According to HSE, a substitutional beryllium atom in diamond (carbon) (charge -1, spin 1/2, about C3v symmetry, nucleus: C with 3 C at 1.50 to 1.53 Å and 1 Be at 1.63 Å, 2.72 Å from the atom with the most spin, mean of 3 alike) has a principal ¹³C hyperfine value (smallest in size) of 5.82 MHz, a principal ¹³C hyperfine value (middle in size) of 6.01 MHz, a principal ¹³C hyperfine value (largest in size) of 22.9 MHz and a core-polarization part of the isotropic ¹³C hyperfine coupling of -5.61 MHz.
According to HSE, titanium incorporated on the silicon sublattice adjacent to a carbon antisite on the silicon site in 4H-silicon carbide (4H polytype, charge -1, spin 1/2, on the quasi-cubic site of Si and the quasi-cubic site of Si, about C1 symmetry, nucleus: C with 4 C at 1.60 to 1.68 Å, part of the defect, 3.1 Å from the atom with the most spin) has a principal ¹³C hyperfine value (smallest in size) of 55.0 MHz, a principal ¹³C hyperfine value (middle in size) of 55.2 MHz, a principal ¹³C hyperfine value (largest in size) of 61.0 MHz and a core-polarization part of the isotropic ¹³C hyperfine coupling of -0.81 MHz.